{"formula": "amorphous SiO2 with 4.1 OH per nm²", "case": "C atom (in a molecule with no bond to the surface; bonded to 2 H, C and Si) of intact adsorbed Si(nPr)Cl3, coverage 0.69 per nm²", "xc": "PBEsol ΔSCF on r²SCAN+rVV10 geometries", "remark": "not checked against measurements; one small patch, and a learned potential made the glass; the surface is metastable, as it has a lower form", "core-level C 1s binding-energy shift (relative to C bonded to 2 H, C and Si in gaseous Si(nPr)Cl3) [eV]": -0.83}